Calculated properties

Within r2SCAN+rVV10//rev-vdW-DF2, the surface reaction HN(CH₃)₂_ads → N(CH₃)₂_ads + H_ads on IrAl(110), Al/Ir termination (remark: the same calculation in rev-vdW-DF2 missed its lab check) is found to have an activation barrier from the adsorbed reactant of 1.02 eV and an energy of the transition state relative to the gas-phase reactant of -0.27 eV.

Within transition-state theory on optB88-vdW//r2SCAN+rVV10 (no better than guessing on published processes), the initial uptake of tricarbonyl(trimethylenemethane)ruthenium after the inhibitor pyridine (100 Pa; a full layer wherever it stays) on bare C54-TiSi₂(001) surface relative to amorphous SiO₂ (OH density 4.1 nm⁻²) (precursor supplied at 10 Pa) (remark: r2SCAN+rVV10 missed its lab check on sticking probabilities; first steps on ideal surfaces, not a film's selectivity; one patch of a glass that a learned potential made; the reference surface relaxed to a lower form; the slab has a lower form; this approach missed its lab check on selectivity; uptake on TiSi2(001) is rough) is found to have a log10 of the uptake rate on TiSi2(001) over that on SiO2 (150 °C) of -23.3.

Within RPBE//rev-vdW-DF2, SiClF₃(ads) → SiF₃(ads) + Cl(ads) on Ni-terminated δ-Ni₂Si(100) (axes b < a < c) is found to have an energy of the transition state relative to the gas-phase reactant of 0.63 eV.

Si₃H₈* → SiH₃SiH₂SiH₂* + H* on the Si-terminated CoSi₂(111) surface was studied in rev-vdW-DF2 (remark: this method missed its lab check; an adsorbed state has a lower form, perhaps behind a barrier; the saddle is mainly another motion than the bond's breaking), where its activation barrier from the adsorbed reactant equals 0.32 eV.

Within ωB97M-V/SMD//B3LYP-D4, the third transition state (TS3) on the pathway in which HF₂⁻ attacks SiHF₂-GeH₃ (a cluster representing SiGe) in water and cleaves its Si–Ge bond (3 further explicit waters, etchant at 1 mol/L, associative path; at this point: Si-Ge breaks) is found to have a Si-Ge Wiberg bond order (bond to the leaving group) of 0.19, an intrinsic atomic orbital charge on the central Si of 1.74 e and an intrinsic atomic orbital charge on the leaving Ge of -0.32 e.

An In atom (neighbours O at 2.11, 2.13, 2.16, 2.17 and 2.30 Å; H at 1.89 Å; nearest metal In at 3.16 Å; 1.89 Å from the defect) at interstitial H (charge -1; as H on metal; nearest metals In at 1.9 Å, In at 2.0 Å, In at 2.9 Å, In at 3.1 Å and In at 3.1 Å) in In₂O₃ in the amorphous phase was studied in HSE06 on r2SCAN geometries (remark: such values missed their lab check, which had only other elements; a learned potential made the glass; usually not the lowest form at this charge), where its quadrupole coupling C_Q of ¹¹⁵In equals -113 MHz and its field-gradient asymmetry η equals 0.66.

Within DFT-PBEsol, the point defect Heᵢ in low quartz (SiO₂) (at the lowest point of the migration energy curve) (remark: not checked against measurements) is found to have a lowest principal value of the elastic dipole (positive if it expands the crystal) (charge 0) of 0.9 eV, a middle principal value of the elastic dipole (positive if it expands the crystal) (charge 0) of 2.0 eV and a highest principal value of the elastic dipole (positive if it expands the crystal) (charge 0) of 3.2 eV.

The point defect Liᵢ in 3C-SiC was studied in r2SCAN with HSE06 band edges + a hydrogenic model with r2SCAN's band mass (remark: a lower state may be missing), where its transition level above valence band (+1/0) equals 2.19 eV and its transition level below conduction band (+1/0) equals 0.04 eV.

Within DFT (r2SCAN), In-doped Si (Fd-3m, 3.12 at.% substitutional In, 1.5×10²¹ cm⁻³) (neutral dopants on a regular lattice, r2SCAN cell of the dopant-free crystal) is found to have a mean linear lattice strain if the cell were freed of 0.597 % and a linear lattice strain per dopant density of 3.85 Å³.

a (101̄0) slab in vacuum with 6 cation layers cleaved from bulk wurtzite ZnO (space group P6_3mc) (2×1 surface unit cell, area 34 Å², H₂O adsorbed on both sides, 5 on each) was studied in r2SCAN+rVV10 (remark: not checked against measurements), where its mean cation Bader charge in cation layer 1 (counted from the surface, mean of both faces) equals 1.28 e, its mean cation Bader charge in cation layer 2 (counted from the surface, mean of both faces) equals 1.27 e and its mean cation Bader charge in cation layer 3 (counted from the surface, mean of both faces) equals 1.27 e.

the aqueous half-reaction [CoCl3(H2O)3] + e⁻ ⇌ [CoCl3(H2O)3]⁻ was studied in PBE0-D3(BJ)/SMD//B3LYP-D4 with no outer waters and a literature proton hydration energy (remark: the same calculation in ωB97M-V/SMD missed its lab check; the method's mean absolute error on like measurements is 0.38 V), where its standard reduction potential vs SHE equals 1.90 V.

Within ωB97M-V//ωB97X-D3(BJ), gaseous Zn(O2CH) (name: (formato)zinc) is found to have a change in the cation's energy on relaxing from the neutral's geometry of -0.24 eV and a change in the anion's energy on relaxing from the neutral's geometry (the anion is rearranged) of -0.45 eV.

Within a collision-limit estimate on r2SCAN-D4//PBE0-D3(BJ), the gas-phase reaction InPhCl2 → InCl2 + Ph (remark: not checked against measurements) is found to have a log10 of an upper bound on the high-pressure rate constant in s⁻¹ (200 °C) of -10.5, a log10 of an upper bound on the high-pressure rate constant in s⁻¹ (300 °C) of -5.3 and a log10 of an upper bound on the high-pressure rate constant in s⁻¹ (400 °C) of -1.6.

solid Co(C6H10O)(C5H5) (C6H10O has SMILES C=CCOCC=C) (P21/c phase, molecular solid, 4 formula units in each primitive cell) was studied in rev-vdW-DF2, where its density equals 1.594 g/cm³ and its lattice constant along the unique axis equals 7.359 Å.

polar orthorhombic Hf₀.₅Zr₀.₅O₂ whose cation sites are 3.12% Al and 3.12% Ga, with 1.56% of the O sites vacant to compensate (at zero stress, single quasirandom Hf₁₅Zr₁₅AlGaO₆₃ supercell without domain walls, tensor axes: 1 long axis, 3 along P (P = 0 in fluorite)) was studied in DFT (r2SCAN) (remark: not checked against measurements), where its elastic constant C44 equals 70 GPa, its elastic constant C55 equals 60 GPa and its elastic constant C66 equals 96 GPa.

diffusion of the Ni self-interstitial along the (011) twin boundary in MnP-type NiSi was studied in DFT-PBEsol (remark: not checked against measurements; a path might leave an antisite behind), where its migration barrier in the easiest direction minus the bulk's equals -0.83 eV and its migration barrier in the easiest direction minus the bulk's, plus the segregation energy equals -0.98 eV.

Within scalar-relativistic r2SCAN, the W–W pair (neutral atoms, isolated) (lowest electronic state found, unrestricted calculation) is found to have an expectation value of S² (0.45 Å apart) of 0.00, an expectation value of S² (0.5 Å apart) of 2.01, an expectation value of S² (0.6 Å apart) of 2.00, an expectation value of S² (0.7 Å apart) of 2.00, an expectation value of S² (0.8 Å apart) of 0.95 and an expectation value of S² (0.9 Å apart) of 0.75.

the isolated neutral Zn–Ga diatomic system (energies in the center-of-mass system, classical scattering by the repulsive branch of the lowest state identified) was studied in scalar-relativistic LDA (remark: not checked against measurements), where its momentum-transfer cross section (at 100 eV) equals 3.61 Å², its momentum-transfer cross section (at 300 eV) equals 2.30 Å², its momentum-transfer cross section (at 1000 eV) equals 1.24 Å² and its momentum-transfer cross section (at 3000 eV) equals 0.629 Å².

A Zn atom (bonded to 4 O; 3.78 Å from the defect) at interstitial H (charge -1; as H on metal; nearest metals Ga at 1.7 Å, Ga at 2.0 Å, Ga at 2.5 Å, Zn at 2.9 Å and Ga at 3.1 Å) in amorphous Ga-Zn-O with Ga:Zn = 5:1 was studied in DFT (r2SCAN) (remark: not checked against measurements; a learned potential made the glass; usually not the lowest form at this charge; without the cell's charged background, about 0.2 eV higher per unit of positive charge; with the core hole its sign may differ), where its initial-state Zn 1s binding-energy shift (relative to its element's mean in the defect-free film) equals 0.26 eV and its initial-state Zn 1s binding-energy shift (relative to the same atom without the defect) equals -0.02 eV.

the gas-phase reaction Ru(CH2CHCH2)2(cod) → Ru(cod) + CH2CHCH2CH2CHCH2 (cod: 1,5-cyclooctadiene) was studied in transition-state theory on ωB97M-V//PBE0-D3(BJ) with Lindemann falloff (remark: this method missed its lab check on main-group rates; the saddle lies below the separated products), where its log10 of the rate constant in s⁻¹ (300 °C, in 100 Pa of N2) equals -8.8.

Within RPBE ΔSCF on r2SCAN+rVV10 geometries, a C atom (bonded to 2 H, C and Al) of intact adsorbed AlEt3 on pristine iridium (111) substrate (at a coverage of 0.98/nm²) (remark: its lab check passed, but had no case like this; partly dissociated, with a bond stretched by over 18%) is found to have a core-level C 1s binding energy (from the Fermi level, calibrated to one measured line) of 283.40 eV.

the asymmetric 67° (4̄ 7 1̄)/(1 6̄ 13) GB in C11b-MoSi₂ was studied in r2SCAN + Landauer transport (remark: this method missed its lab check on pure metals' clean boundaries; a form of nearly equal energy has another resistance; sensitive to the cell, as the crystal has few channels), where its specific resistance equals 68.2 fΩ m², its mean electron reflection probability (incident from the (-4 7 -1) grain) equals 88.4 %, its mean electron reflection probability (incident from the (1 -6 13) grain) equals 90.4 % and its Landauer conductance per area equals 0.01310 ×10¹⁵ S/m².

An O atom (of a hydroxyl; neighbours Zn at 2.12 Å (which has 4 O), In at 2.19 Å (5 O), In at 2.20 Å (6 O); H at 0.982 Å; 0.98 Å from the defect) at interstitial H (charge +1; as a hydroxyl; nearest metals In at 2.5 Å, In at 2.6 Å, Zn at 2.8 Å, In at 3.1 Å and Ga at 3.3 Å) in amorphous mixed oxide of indium, gallium and zinc in the atomic proportions 10:1:1 (1 eV smearing, energy calibration from the experimental ZnO peak position) was studied in LAK with a full core hole on r2SCAN geometries (remark: not checked against measurements; a learned potential made the glass), where its peak cross-section of the O K-edge absorption (1st of 3 peaks) equals 1.35 Mb, its peak cross-section of the O K-edge absorption (2nd of 3 peaks) equals 1.15 Mb and its peak cross-section of the O K-edge absorption (3rd of 3 peaks) equals 0.74 Mb.

Ga on Al's site in alpha-Al2O3 (space group R-3c) (charge -2, Ga relaxed off the site, no free-carrier scattering, 1e20 defects/cm³, averaged over directions) was studied in r2SCAN + T-matrix and Boltzmann transport (remark: this method missed its lab check on dopants that give free carriers; the defect's scattering is probably a little low; may not be converged in the phonon mesh), where its reduction of the lattice thermal conductivity at 300 K equals 32 % and its added thermal resistivity at 300 K equals 12 m K/kW.